Simulation summary

Compound, Space group, Functional, Lowest optical phonon at the zone centre (negative if imaginary) [cm⁻¹]
C4 O1 Ti5, Immm, GGA-PBEsol, 179.6
Ag2 Be1 S4 Sn1, I4̄2m, PET-OMat-S (machine-learned potential), 54.76
Ir1 La1 Ni2, R3m, GGA-PBEsol, 42.11
Ga1 Pd1 Rh1 Zn1, F4̄3m, GGA-PBEsol, 153.1
Co2Pt3Ni4, C2/m, EAM (force field), 90.52
HfTaS3Se, Pm, rVV10, 69.42
Cu4 Mn1 Pd4, I4/mmm, MACE-MPA-0 (machine-learned potential), 111.8
Au1 Mg2 Rh1, P4/mmm, MACE-MPA-0 (machine-learned potential), 89.65
Ge2 Ir1 Ti2, C2/m, PET-OMat-S (machine-learned potential), 69.45
C3 Hf2 Nb2, C2/m, PET-OMat-S (machine-learned potential), 136.4
Al6 Co5 Cu1, Cmmm, GGA-PBEsol, 112.8
Sc4 Y1, I4/m, LDA, 115.1